formula & space group & system & theory & remark & calculated band gap [eV] \\
\hline
rhombohedral Tl(NO$_3$)$_3$ & R$\bar{3}$c & start: r²SCAN & GW (G0W0@r2SCAN) & - & 4.0 \\
tetragonal MgPdW$_2$O$_8$ & P4$_2$/mmc & start: HSE06 & GW (G0W0@HSE06) & - & 5.4 \\
orthorhombic Sr$_2$Y$_2$Se$_5$ & Cmcm & - & r2SCAN meta-GGA & - & 1.8 \\
monoclinic Sr$_3$YFeN$_4$ & P2$_1$ & - & r2SCAN meta-GGA & - & 0.2 \\
trigonal Rb$_2$LiSc$_3$S$_6$ & P$\bar{3}$m1 & - & HSE06 hybrid DFT & - & 2.7 \\
rhombohedral LiNi$_3$Fe$_3$O$_8$ & R$\bar{3}$m & - & r2SCAN meta-GGA & - & 0.7 \\
orthorhombic YRhO$_3$ & Pnma & - & HSE06 hybrid DFT & - & 2.6 \\
tetragonal Ca$_9$La$_2$O$_9$ & I4/mmm & - & r2SCAN meta-GGA & - & 0.0 \\
trigonal Al$_3$C$_2$ & P$\bar{3}$m1 & - & r2SCAN meta-GGA & - & 0.0 \\
tetragonal Fe$_2$ZnAl & I4/mmm & - & r2SCAN meta-GGA & - & 0.0 \\
orthorhombic K$_3$CoO$_2$ & Pnma & - & HSE06 hybrid DFT & - & 2.9 \\
tetragonal Ba$_3$La$_2$V$_5$O$_{15}$ & P4/mmm & - & r2SCAN meta-GGA & - & 0.0 \\
tetragonal V$_2$Pd$_5$Cu & P4/mmm & - & r2SCAN meta-GGA & - & 0.0 \\
hexagonal NaLuGe & P6$_3$/mmc & - & r2SCAN meta-GGA & - & 0.0 \\
CaPd3Ti4O12 & Im-3 & - & HSE06 hybrid DFT & - & 2.1 \\
Ti6GaAl & Fm-3m & - & r2SCAN meta-GGA & - & 0.0 \\
Y3S5 & P21/c & - & r2SCAN+rVV10 & - & 0.9 \\
orthorhombic LaPdCu$_2$ & Pnma & - & r2SCAN+rVV10 & - & 0.0 \\
cubic Sc$_2$RuCd & Pm$\bar{3}$m & - & r2SCAN+rVV10 & - & 0.0 \\
triclinic Mg$_2$WO$_5$ & P$\bar{1}$ & no spin & r2SCAN+U & - & 3.8 \\
trigonal CaBi$_2$TeSe$_3$ & P3m1 & - & r2SCAN meta-GGA & without spin-orbit coupling & 0.1 \\
rhombohedral HgZnO$_2$ & R$\bar{3}$m & - & GW (G0W0@r2SCAN) & - & 2.3 \\
monoclinic Nb$_2$VTe$_4$ & P2$_1$/m & - & r2SCAN+rVV10 & - & 0.0 \\
rhombohedral NbMnC$_2$ & R$\bar{3}$m & - & r2SCAN meta-GGA & - & 0.0 \\
ZrGaSi2 & P-1 & - & r2SCAN meta-GGA & - & 0.0 \\
orthorhombic ZnAl$_2$SiN$_4$ & Cmc2$_1$ & no spin & r2SCAN meta-GGA & - & 4.0 \\
tetragonal Fe$_2$Ga$_4$Al & P4/mbm & - & r2SCAN meta-GGA & - & 0.0 \\
tetragonal Be$_{13}$C$_5$N$_2$ & I$\bar{4}$m2 & - & HSE06 hybrid DFT & - & 2.2 \\
orthorhombic HgF$_2$ & Cmce & - & r2SCAN meta-GGA & - & 1.4 \\
Ca3IrO6 & R-3 & - & HSE06 hybrid DFT & - & 2.2 \\
tetragonal MoRu$_2$Cu & P4/mmm & - & r2SCAN meta-GGA & - & 0.0 \\
cubic Cs$_2$AgScF$_6$ & Fm$\bar{3}$m & - & r2SCAN meta-GGA & - & 4.3 \\